DFT results

At the r²SCAN+rVV10 level, C11H13CrNO5S [P-1] shows an electron effective mass of 8.30 m₀. At the r²SCAN+rVV10 level, BaCaIr$_2$Si$_2$ [P4mm] shows a bulk modulus (K) of 27.1 GPa. At the r²SCAN level, Zr$_2$V$_3$Al [R$\bar{3}$m] shows a density of states at the Fermi level of 0.96 per eV per atom. According to r²SCAN, Sr$_2$RhPdN [P4/mmm] has an average Bader volume of Sr of 18.6 Å^3, an average Bader volume of Rh of 24.6 Å^3, an average Bader volume of Pd of 33.4 Å^3 and an average Bader volume of N of 12.8 Å^3. At the r²SCAN level, Cs$_3$Cr$_2$H$_9$ [P6$_3$/mmc] shows a 5p orbital population per Cs atom (occupied states) of 6.0, a cesium 5p band centre (filled states only, valence band top at zero) of -7.36 eV, a 3d orbital population per Cr atom (occupied states) of 4.8, a chromium 3d band centre (filled states only, valence band top at zero) of -0.70 eV, a 1s orbital population per H atom (occupied states) of 1.4 and a hydrogen 1s band centre (filled states only, valence band top at zero) of -1.54 eV. At the r²SCAN level, Bi$_3$ReO$_8$ [I2$_1$3] shows a C11 of 68.4 GPa, a C12 of 28.4 GPa and a C44 of 23.6 GPa. At the r²SCAN level, TmPd2Sn [Fm-3m] shows a DOS at the Fermi level (SOC included) of 0.42 per eV per atom. According to r²SCAN+rVV10, Tl3Mn2PaSe6 [C2/m] has a volume of 26.1 Å3/atom. According to r²SCAN shifted to the HSE06 gap, K$_2$Sc(CO$_3$)(PO$_4$) [P2$_1$/m] has a refractive index n$_b$ at 589 nm of 1.52, a principal refractive index at 589 nm (axis close to the bc-plane normal) of 1.57 and a n at 589 nm along the indicatrix axis 4° from the crystallographic c axis of 1.60. According to r²SCAN, RhGa$_6$ [C2/c] has a plasma frequency ω$_p$ of 4.93 eV, a √⟨v_F²⟩ of 6.79 ×10⁵ m/s, a ρ$_{0λ}$ product of 15.1 ×10⁻¹⁶ Ω m², a lowest plasma frequency ω$_p$ of 4.23 eV, a largest principal value of ω$_p$ of 5.41 eV and a resistivity scaling figure of merit ρλ for the best axis of 13.0 ×10⁻¹⁶ Ω m². According to r²SCAN, ScSn$_3$ [Cmcm] has an average Bader volume of Sc of 13.1 Å^3 and an average Bader volume of Sn of 28.5 Å^3. According to r²SCAN, CaAl2Ge2 [P-3m1] has a Ca 3d partial density of states at the Fermi level per eV per Ca atom of 0.046, an Al 3p partial density of states at the Fermi level per eV per Al atom of 0.022, a Ge 4s partial density of states at the Fermi level per eV per Ge atom of 0.007 and a Ge 4p partial density of states at the Fermi level per eV per Ge atom of 0.054. At the r²SCAN level, Sr2MgAu3Al4 [P-4m2] shows a reflectance at 450 nm of 49 %, a reflectance at 550 nm of 59 %, a reflectance at 633 nm of 64 % and a reflectance at 650 nm of 64 %. At the r²SCAN level, Zn3BeO4 [Pmn21] shows an electric field gradient (EFG) V$_{zz}$ at beryllium nuclei of -0.043 ×10²¹ V/m², a Be-site field-gradient asymmetry parameter of 0.41, a magnitude of e²qQ/h at the Be site of 0.055 MHz and a highest pure quadrupole resonance frequency of beryllium of 0.028 MHz. At the r²SCAN+U level, FePdTeO6 [P42nm] shows a 3d orbital population per Fe atom (occupied states) of 5.6, an iron 3d band centre (filled states only, valence band top at zero) of -6.87 eV, a 4d orbital population per Pd atom (occupied states) of 8.1, a palladium 4d band centre (filled states only, valence band top at zero) of -3.68 eV, a 5s orbital population per Te atom (occupied states) of 0.7 and a tellurium 5s band centre (filled states only, valence band top at zero) of -11.25 eV. According to r²SCAN+U, Cs2PuI6 [Fm-3m] has a shortest Pu–I bond length of 3.00 Å and a shortest Cs–I bond length of 4.25 Å. According to HSE06, Li2CuInF8 [Cmmm] has a calculated VBM–CBM gap of 3.59 eV. According to r²SCAN+rVV10, Fr$_5$KBr$_6$ [C2/m] has an enthalpy of formation of -1.93 eV atom⁻¹. At the r²SCAN shifted to the HSE06 gap level, AgAl$_5$Se$_8$ [C2] shows a zero-frequency electronic refractive index of 2.38, a clamped-ion dielectric permittivity ε(∞) of 5.69, an optical constant n at 589 nm of 2.52, a zero-frequency electronic birefringence Δn(0) of 0.013, a birefringence Δn at 589 nm of 0.023 and an E$_{onset}$ (direct absorption, α = 1/μm) of 2.77 eV. According to r²SCAN, LaRh$_4$Cu [P$\bar{6}$m2] has a 5d orbital population per La atom (occupied states) of 2.1, a centroid of the occupied La 5d PDOS (E$_F$ = 0) of -2.55 eV, a 4f orbital population per La atom (occupied states) of 0.2, a centroid of the occupied La 4f PDOS (E$_F$ = 0) of -1.83 eV, a 4d orbital population per Rh atom (occupied states) of 8.2 and a centroid of the occupied Rh 4d PDOS (E$_F$ = 0) of -2.49 eV. According to r²SCAN, AcBS$_3$ [Pna2$_1$] has an enthalpy of formation of -1.60 eV atom⁻¹. According to r²SCAN, Sc$_3$PtSn$_3$ [C2/m] has a shortest Pt–Sn bond length of 2.65 Å, a shortest Sc–Pt bond length of 2.87 Å and a shortest Sc–Sn bond length of 2.89 Å. According to r²SCAN, PdRhO2 [R-3m] has a CIELAB lightness L* of 66, a redness (a*) of 4, a color parameter b* of 0.00 and a chroma C* of 4. At the HSE06 level, Ca$_3$ZnMnO$_6$ [R$\bar{3}$c] shows a calculated VBM–CBM gap of 4.25 eV.